Simulation summary

[r2SCAN] non-crystalline InGaZnO₄, O atom (bonded to 1 In and 2 Ga; 2.95 Å from the defect) at an O vacancy (charge 0; the missing O was bonded to 3 In and 1 Ga; nearest metals Ga at 1.8 Å, In at 2.0 Å, In at 2.3 Å, In at 2.6 Å and Ga at 3.6 Å) (remark: such values missed their lab check; a learned potential made the glass; it may ionize in a larger cell): quadrupole coupling C_Q of ¹⁷O = 5.69 MHz, field-gradient asymmetry η = 0.50